First-principles data

- the aqueous conversion of [CoF2(OH)(H2O)3] (octahedral, singlet) to [CoF2(OH)(H2O)2] (trigonal bipyramidal, quintet), balanced by liquid water: r²SCAN-D4/SMD//B3LYP-D4 with no outer waters (remark: not checked against measurements; a closed shell was kept, though an open one is lower) standard Gibbs energy change at 25 °C -11.1 kJ/mol
- free-standing (-101) slab of monoclinic (P21/c) HfO2 with 8 cation layers, replacement of 3 O by 2 N at an areal density of 1 per 35 Å² on each face: HSE06 on r²SCAN+rVV10 geometries (remark: not checked against measurements; the k-mesh can miss a band edge) ionisation energy (mean of both faces) 7.05 eV, electron affinity (mean of both faces) 1.86 eV, calculated band gap (counting any surface states) 5.19 eV
- reaction Ir(EtCp)(chd)(g) + 13 (CH3)2NNH2(g) → Ir(s) + 13 CH3NCH2(g) + 13 HCN(g) + 43/2 H2(g), chd: 1,3-cyclohexadiene: RPBE//rev-vdW-DF2 (remark: this method missed its lab check, putting depositions too far uphill) electronic reaction energy 18.02 eV, reaction free energy with each gas at 1 bar (200 °C) -11.71 eV, reaction free energy with each gas at 1 bar (300 °C) -16.59 eV, reaction free energy with each gas at 1 bar (400 °C) -21.54 eV
- rutile germania (space group P42/mnm), interstitial manganese diffusion, path: the lowest for long-range travel along one line, charge +3: DFT-r2SCAN (remark: the supercell may bias an open shell's anisotropy; not checked against measurements) slope of the migration barrier with tensile biaxial strain in the (001) plane -66 meV/%, slope of the migration barrier with tensile strain under uniaxial stress along [100] -18 meV/%
- La–Ga co-doped polar o-phase ZrO2 (Pca2_1) with La on 3.12% and Ga on 3.12% of cation sites, compensated by vacancies on 1.56% of O sites, stress-free, one Zr30LaGaO63 SQS, monodomain, 1 = long axis, 3 = polarization direction with fluorite as the nonpolar reference: DFT (LDA) (remark: not checked against measurements) elastic constant C44 83 GPa, elastic constant C55 85 GPa, elastic constant C66 115 GPa
- bare Pt(111), reaction [C4H9S]* + Ru(tmm)(CO)3 → [C4H9S]Ru(tmm)(CO)2* + CO (Ru(tmm)(CO)3 = tricarbonyl(trimethylenemethane)ruthenium) at a full inhibitor layer of butanethiol (bound by BuSH → C4H9S* + ½ H2; 5.4 per nm²), 1.67 nm² cell: r²SCAN+rVV10 (remark: not checked against measurements; from a constrained structure, not a true saddle) transition-state energy (relative to the separated reactants) 4.55 eV, activation barrier (from the adsorbed state) 4.98 eV
- beta-silicon nitride, C_N-Ge_Si pair, charge 0, spin 1/2, on the N site with 3 Si at a mean 1.73 Å, about Cs symmetry, nucleus: Si with 3 N at 1.73 Å and 1 C at 1.80 Å, 1.8 Å from the atom with the most spin, mean of 2 alike: PBEsol on HSE06 geometries (remark: the isotropic part lacks core polarization) isotropic ²⁹Si hyperfine coupling a 29.7 MHz, axial ²⁹Si hyperfine coupling b (A∥ = a + 2b) -1.25 MHz
- an isolated pair of neutral Ti and Ba atoms, lowest electronic state found, relative to the separate atoms: scalar-relativistic LDA (remark: not checked against measurements) interaction energy (2.2 Å apart) -0.843 eV, interaction energy (2.4 Å apart) -1.532 eV, interaction energy (2.6 Å apart) -1.779 eV
- dried a-SiO2 with strained, exposed Si atoms and 1.4 free OH groups per nm², C atom (in C4H12NSi; bonded to 2 H, N and C; one of 2 alike) of reacted SiH2(NEt2)2 (split into C4H12NSi (on O) and C4H10N (on Si)), surface coverage 0.69 nm⁻²: r²SCAN ΔSCF on r²SCAN+rVV10 geometries (remark: not checked against measurements; one small patch, and a learned potential made the glass; the surface is metastable, as it has a lower form; other products may be lower) core-level C 1s binding-energy shift (relative to C bonded to 2 H, N and C in gaseous SiH2(NEt2)2) 0.25 eV, initial-state part of the C 1s shift (relative to C bonded to 2 H, N and C in gaseous SiH2(NEt2)2) 0.91 eV, final-state (screening) part of the C 1s shift (relative to C bonded to 2 H, N and C in gaseous SiH2(NEt2)2) -0.66 eV
- OH-covered Cu2O(100) (5.6 bridging OH per nm²), a model for native Cu oxide, reaction O-H* + Hf(NMe2)4 → O-Hf(NMe2)3* + HNMe2 (Hf(NMe2)4 = tetrakis(dimethylamido)hafnium) at a full inhibitor layer of aniline (bound by aniline + OH* → C6H6N* + H2O; 4.2 per nm²), less one molecule per cell,, 1.43 nm² slab cell, gas phase at 10 Pa: transition-state theory on rev-vdW-DF2//r²SCAN+rVV10 (remark: not checked against measurements; with estimated vibrations) Arrhenius activation energy of the reaction from the adsorbed state (250 °C) 1.62 eV, log10 of the rate constant of the reaction from the adsorbed state in s⁻¹ (250 °C) -6.9, log10 of the reverse rate constant in s⁻¹ (250 °C) 10.0, log10 of the reaction probability per collision (250 °C) -19.6
- the gas-phase ligand exchange HfCl4 + SiH2I2 → HfCl3I + SiH2ClI: transition-state theory with Eckart tunneling on ωB97M-V//ωB97X-D3(BJ) (remark: not checked against measurements) log10 of the reaction probability per collision (100 °C, high-pressure limit) -16.7, log10 of the reaction probability per collision (200 °C, high-pressure limit) -14.3, log10 of the reaction probability per collision (300 °C, high-pressure limit) -12.7, log10 of the reaction probability per collision (400 °C, high-pressure limit) -11.6
- ferroelectric LN (space group R3c), F_O: r²SCAN with HSE06 band edges (remark: a further charge may be stable; this method missed its lab check) highest stable charge 1 e, lowest stable charge 0.00 e
- gaseous Al(acac)3, name: tris(acetylacetonato)aluminium: binary-encounter-Bethe (BEB) theory on Hartree-Fock orbitals with an ωB97M-V threshold (remark: not checked against measurements) electron-impact ionization rate coefficient (Maxwellian electrons, kT = 2 eV) 1.3e-15 m³/s, electron-impact ionization rate coefficient (Maxwellian electrons, kT = 3 eV) 8.8e-15 m³/s, electron-impact ionization rate coefficient (Maxwellian electrons, kT = 5 eV) 5.3e-14 m³/s, electron-impact ionization rate coefficient (Maxwellian electrons, kT = 10 eV) 2.8e-13 m³/s
- AlN (wurtzite), B content 8.33% of cation sites, (0001) film, 0% epitaxial strain, one Al44B4N48 SQS supercell: r²SCAN+rVV10 (remark: this method missed its lab check) electromechanical coupling kt² 5.4 %
- amorphous ternary oxide containing gallium and zinc in a mole ratio of 2 to 1, Zn atom (bonded to 4 O; 2.11 Å from the defect) at an O vacancy (charge 0; the missing O was bonded to 2 Ga and 2 Zn; nearest metals Ga at 1.4 Å, Ga at 1.6 Å, Zn at 2.1 Å, Zn at 2.6 Å and Ga at 3.4 Å): HSE06 on r²SCAN geometries (remark: such values missed their lab check; a learned potential made the glass) quadrupole coupling C_Q of ⁶⁷Zn -27.2 MHz
- adsorbed CH2CHOH on Rh(111): rev-vdW-DF2 zero-point energy change on adsorption 0.01 eV, net Bader charge on the adsorbate -0.10 e, work function change on adsorption (one adsorbate per 1.01 nm²) -0.60 eV, highest harmonic wavenumber of the adsorbate 3463 cm-1
- amorphous In-Ga-Zn oxide (In:Ga:Zn = 4:2:3), O vacancy (charge +1; the missing O was bonded to 1 In, 1 Ga and 1 Zn; nearest metals In at 1.5 Å, Zn at 2.1 Å, Zn at 2.8 Å, Ga at 3.2 Å and Ga at 3.4 Å): LAK on r²SCAN geometries (remark: not checked against measurements; a learned potential made the glass; this form is never the stable one in HSE06) standard deviation of the whole ESR pattern from In, Ga and H hyperfine splittings 578.9 mT, standard deviation of the whole ESR pattern from In, Ga and H hyperfine splittings (without the nucleus that adds most) 15.3 mT, participation ratio of the spin (as a share of a cell of about 170 atoms) 0.037
- trifluoroacetylacetone (enol) adsorbed on bare Mo(110), molecular adsorption, coverage 0.89 nm⁻²: r²SCAN+rVV10 deformation energy of the surface 0.30 eV, deformation energy of the adsorbate 3.71 eV, interaction energy of the deformed adsorbate and surface -7.21 eV, nonlocal dispersion term of the adsorption energy -0.77 eV
- reaction Ni(CH2CHCH2)(Cp)* + H* → Ni(Cp)* + CH3CHCH2* on Si-terminated NiSi2(111): rev-vdW-DF2 (remark: this method puts whole depositions too far uphill) reaction energy (each species adsorbed separately) -1.42 eV
- amorphous multicomponent oxide with In, Ga and Zn cations in a mole ratio of 4:1:1, O atom (bonded to 2 In and 1 Ga; 2.85 Å from the defect) at an O vacancy holding one H (charge +1; as H on metal; the missing O was bonded to 4 In; nearest metals In at 2.0 Å, In at 2.1 Å, In at 2.2 Å, In at 2.8 Å and In at 3.7 Å): LAK on r²SCAN geometries (remark: such values missed their lab check; a learned potential made the glass) quadrupole coupling C_Q of ¹⁷O 2.47 MHz
- P-4m2 phase of Si3Ge with arsenic substituted for 1.56% of its germanium atoms (1.9×10²⁰ dopants per cm³), ordered alloy, neutral dopants in a periodic supercell, undoped r2SCAN lattice parameters, without SOC: DFT-r2SCAN (remark: the same calculation in HSE06 missed its lab check) optical effective mass (undoped host with as many electrons in rigid bands) 0.450 m_e, unscreened plasma energy (undoped host with as many electrons in rigid bands) 0.759 eV
- AlIr (space group Pm-3m), freestanding 2.96 nm (110) film, 14 monolayers, 300 K, transport along [001]: PBEsol + non-self-consistent spin-orbit coupling on rescaled r²SCAN geometries (remark: not checked against measurements) ballistic conductance per width 15.4 G₀/nm, ballistic conductance per cross-sectional area 0.402 ×10¹⁵ S/m², ratio to the bulk's ballistic conductance per area 1.23, ratio to the bulk's conductivity (at the same constant relaxation time) 1.01
- layered hexagonal (held flat) GaN with Ca on 8.33% of the cation sites and Zr on 8.33% of the cation sites, stress-free, one quasi-random Ga40Ca4Zr4N48 cell: DFT (LDA) (remark: the same calculation in HSE06 missed its lab check) calculated band gap (counting any defect levels) 1.41 eV
- gas-phase dissociation Zr(vinyl)Cl3⁺ → ZrCl3 + C2H3⁺: ωB97M-V//ωB97X-D3(BJ) (remark: not checked against measurements) dissociation energy at 0 K 2.43 eV